{"compound": "antipolar Pbca ZrO2 (100) slab in vacuum (6 cation layers)", "system": "indexing cell 10.1 Å × 5.3 Å × 5.1 Å, O-to-NH substitution density of 2 per 27 Å² per side", "method": "r2SCAN+rVV10", "remark": "the same calculation in HSE06 missed its lab check; sensitive to the arrangement of H; the k-mesh can miss a band edge", "depth of the bulk valence band maximum below the average of the two surface vacuum levels [eV]": 6.30}
{"compound": "unsupported 6-cation-layer HfO2 (001) slab cleaved from the centrosymmetric orthorhombic Pbcn phase", "system": "indices for (a, b, c) = (4.9, 5.7, 5.2) Å, 2 H2O(ads) per 28 Å² on each side", "method": "r2SCAN+rVV10", "remark": "the same calculation in HSE06 missed its lab check; sensitive to the arrangement of H; the k-mesh can miss a band edge", "depth of the bulk valence band maximum below the average of the two surface vacuum levels [eV]": 7.11}
{"compound": "unsupported 6-cation-layer Hf0.5Zr0.5O2 (101) slab cleaved from the tetragonal P42/nmc phase", "system": "indexed on a 3.6 × 3.6 × 5.2 Å cell, Hf and Zr in alternate planes, bare, doped with 2 N for O and 1 O vacancy per 45 Å² cell, dopants in the second cation layer", "method": "one-shot HSE06 on r2SCAN+rVV10 orbitals and geometries", "remark": "not checked against measurements; the doped film is only metastable; the k-mesh can miss a band edge", "ionisation potential of the dopant-side surface [eV]": 6.57, "ionisation potential of the surface furthest from the dopants [eV]": 7.61, "EA (surface nearest the dopants) [eV]": 1.63, "electron affinity (E_vac − EC), far face [eV]": 2.67, "calculated VBM–CBM gap (counting any surface states) [eV]": 4.94}